{"formula": "Ge(111), with one H on each top Ge atom", "case": "etch step (*Ge)3GeBr + HBr(g) → (*Ge)2GeBr2 + *GeH (HBr breaking the Ge-Ge back bond), 1.25 nm² cell", "xc": "HSE06-D3(BJ)//r²SCAN+rVV10", "remark": "its k-points omit Γ, so the gap may be too wide", "computed gap of the thin slab with its surface states (before the step) [eV]": 1.82, "highest occupied level of the slab (before the step, relative to vacuum) [eV]": -5.16, "lowest unoccupied level of the slab (before the step, relative to vacuum) [eV]": -3.34, "computed gap of the thin slab with its surface states (at the transition state) [eV]": 1.47, "computed gap of the thin slab with its surface states (with the products adsorbed) [eV]": 1.79}
{"formula": "hydroxylated monoclinic HfO2(-111), with 2.3 terminal OH and 2.3 bridging OH per nm²", "case": "reaction O-H* + SiH4 → O-SiH3* + H2 (first ligand exchange), 1.31 nm² cell", "xc": "HSE06-D3(BJ)//r²SCAN+rVV10", "computed gap of the thin slab with its surface states (before the step) [eV]": 5.93, "highest occupied level of the slab (before the step, relative to vacuum) [eV]": -7.75, "lowest unoccupied level of the slab (before the step, relative to vacuum) [eV]": -1.82, "computed gap of the thin slab with its surface states (after the step, with any gaseous product gone) [eV]": 5.91, "highest occupied level of the slab (after the step, with any gaseous product gone, relative to vacuum) [eV]": -7.84, "lowest unoccupied level of the slab (after the step, with any gaseous product gone, relative to vacuum) [eV]": -1.93}
{"formula": "amorphous Si2N2O with 1.7 NH2, 3.4 OH and 3.4 NH per nm²", "case": "etch step (*N)(*O)2SiF + HF(g) + H2O(g) → (*N)(*O)SiF2 + *OH + H2O(g) (HF breaking the Si-O back bond, with H2O as the proton's relay), at the Si that starts bonded to F at 1.59, O at 1.62, O at 1.62 and N at 1.70 Å, whose 1.62 Å bond breaks, 1.18 nm² cell", "xc": "HSE06-D3(BJ)//r²SCAN+rVV10", "remark": "its edge-sharing tetrahedra may be unusually reactive; one patch of a glass that a learned potential made; one site of one small amorphous model; the surface is metastable, as it has a lower form", "computed gap of the thin slab with its surface states (after the step, with any gaseous product gone) [eV]": 5.24, "highest occupied level of the slab (after the step, with any gaseous product gone, relative to vacuum) [eV]": -6.43, "lowest unoccupied level of the slab (after the step, with any gaseous product gone, relative to vacuum) [eV]": -1.19}
{"formula": "otherwise clean GaP(110)", "case": "reaction H2(g) + CH3* → H* + CH4(g) (exchange with a surface group; the molecule's H atom bonds to the surface group's C atom, and the rest of the molecule stays on the surface) at a surface Ga atom, a neighbouring P bears H, 1.25 nm² cell", "xc": "HSE06-D3(BJ)//r²SCAN+rVV10", "remark": "its k-points omit Γ, so the gap may be too wide", "computed gap of the thin slab with its surface states (before the step) [eV]": 2.38, "highest occupied level of the slab (before the step, relative to vacuum) [eV]": -5.88, "lowest unoccupied level of the slab (before the step, relative to vacuum) [eV]": -3.50, "computed gap of the thin slab with its surface states (at the transition state) [eV]": 2.45, "computed gap of the thin slab with its surface states (after the step, with any gaseous product gone) [eV]": 2.41, "highest occupied level of the slab (after the step, with any gaseous product gone, relative to vacuum) [eV]": -5.99}
{"formula": "β-Si3N4(0001) with 6.0 NH2 and 6.0 NH per nm²", "case": "etch step (*N)2(*NH)SiF + HF(g) + H2O(g) → (*N)2SiF2···*NH2 + H2O(g) (HF adding across the Si-N back bond (to *NH), with H2O as the proton's relay; biaxially strained by -4%), 1.38 nm² cell", "xc": "r²SCAN+rVV10", "remark": "other bonds change too", "computed gap of the thin slab with its surface states (after the step, with any gaseous product gone) [eV]": 3.72}
{"formula": "SiO2(101) (α-cristobalite, 4.9 single silanols/nm²)", "case": "reaction O-Ta(NMe2)4* → O-TaH(NMe2)3* + MeN=CH2 (β-hydride elimination; following O-H* + Ta(NMe2)5 → O-Ta(NMe2)4* + HNMe2; the grafted Ta is bonded to one O of the surface), 1.63 nm² supercell", "xc": "r²SCAN+rVV10", "computed gap of the thin slab with its surface states (before the step) [eV]": 3.81, "computed gap of the thin slab with its surface states (after the step, with any gaseous product gone) [eV]": 3.91}
{"formula": "pristine GaAs(110)", "case": "etch step CH2F2(g) → CH2F (on 1 As) + F (on 1 Ga) (CH2F2 breaking its C-F bond), 1.35 nm² surface cell", "xc": "HSE06-D3(BJ)//r²SCAN+rVV10", "remark": "its k-points omit Γ, so the gap may be too wide", "computed gap of the thin slab with its surface states (before the step) [eV]": 2.03, "highest occupied level of the slab (before the step, relative to vacuum) [eV]": -5.70, "lowest unoccupied level of the slab (before the step, relative to vacuum) [eV]": -3.67, "computed gap of the thin slab with its surface states (at the transition state) [eV]": 2.03, "computed gap of the thin slab with its surface states (with the products adsorbed) [eV]": 2.03}
{"formula": "hydroxylated α-Al2O3 (0001) with a bridging OH density of 15.3 nm⁻²", "case": "reaction O-H* + Al(iPr)3 → O-Al(iPr)2* + C3H8 (first ligand exchange), 1.37 nm² supercell", "xc": "HSE06-D3(BJ)//r²SCAN+rVV10", "remark": "the saddle covers only part of the step", "computed gap of the thin slab with its surface states (at the transition state) [eV]": 5.12}
{"formula": "Si0.5Ge0.5(100) with coadsorbed OH (on every dimer Si) and H (on every dimer Ge) in an alternating-side pattern along the row", "case": "etch step (*Ge)2(*GeH)Si(OH) + HF(g) + HF(g) → (*Ge)(*GeH)SiF(OH) + *GeH + HF(g) (HF breaking the Si-Ge back bond, with a second HF as the proton's relay), Si site with initial bond lengths Si-O 1.66 Å and Si-Ge 2.39, 2.39, 2.46 Å, breaking the 2.39 Å bond, 1.22 nm² cell", "xc": "HSE06-D3(BJ)//r²SCAN+rVV10", "remark": "its k-points omit Γ, so the gap may be too wide; one random arrangement of the alloy", "computed gap of the thin slab with its surface states (before the step) [eV]": 1.89, "highest occupied level of the slab (before the step, relative to vacuum) [eV]": -4.99, "lowest unoccupied level of the slab (before the step, relative to vacuum) [eV]": -3.10, "computed gap of the thin slab with its surface states (after the step, with any gaseous product gone) [eV]": 2.03, "highest occupied level of the slab (after the step, with any gaseous product gone, relative to vacuum) [eV]": -5.17, "lowest unoccupied level of the slab (after the step, with any gaseous product gone, relative to vacuum) [eV]": -3.14}
{"formula": "clean AlN(0001)-2×2 with Al adatoms", "case": "neutral P atom on N's site, 1.00 nm² cell", "xc": "HSE06-D3(BJ)//r²SCAN+rVV10", "remark": "includes a rearrangement of the surface; its k-points omit Γ, so the gap may be too wide", "computed gap of the thin slab with its surface states (with P in the fourth atomic layer) [eV]": 1.75, "highest occupied level of the slab (with P in the fourth atomic layer, relative to vacuum) [eV]": -4.57, "lowest unoccupied level of the slab (with P in the fourth atomic layer, relative to vacuum) [eV]": -2.82, "computed gap of the thin slab with its surface states (with P in the sixth atomic layer) [eV]": 1.86, "highest occupied level of the slab (with P in the sixth atomic layer, relative to vacuum) [eV]": -4.62, "lowest unoccupied level of the slab (with P in the sixth atomic layer, relative to vacuum) [eV]": -2.76}
{"formula": "Si(110) surface with each topmost Si atom bonded to one H atom", "case": "etch step (*Si)(*SiH)2SiH + I(g) → (*Si)(*SiH)2Si• + HI(g) (I• taking H), 1.25 nm² surface cell", "xc": "HSE06-D3(BJ)//r²SCAN+rVV10", "remark": "its k-points omit Γ, so the gap may be too wide", "computed gap of the thin slab with its surface states (before the step) [eV]": 2.51, "highest occupied level of the slab (before the step, relative to vacuum) [eV]": -5.54, "lowest unoccupied level of the slab (before the step, relative to vacuum) [eV]": -3.03, "computed gap of the thin slab with its surface states (after the step, with any gaseous product gone) [eV]": 1.57, "highest occupied level of the slab (after the step, with any gaseous product gone, relative to vacuum) [eV]": -5.28, "lowest unoccupied level of the slab (after the step, with any gaseous product gone, relative to vacuum) [eV]": -3.71}
{"formula": "4H-SiC(11-20) with all other surface sites terminated by H", "case": "reaction SiH2(g) + CH3* → CH2(SiH3)* (insertion in a surface bond) at a surface Si atom, next to one H-capped C atom, supercell area 1.07 nm²", "xc": "HSE06-D3(BJ)//r²SCAN+rVV10", "remark": "its k-points omit Γ, so the gap may be too wide", "computed gap of the thin slab with its surface states (before the step) [eV]": 4.53, "highest occupied level of the slab (before the step, relative to vacuum) [eV]": -5.89, "lowest unoccupied level of the slab (before the step, relative to vacuum) [eV]": -1.36, "computed gap of the thin slab with its surface states (at the transition state) [eV]": 4.00, "computed gap of the thin slab with its surface states (with the products adsorbed) [eV]": 4.53}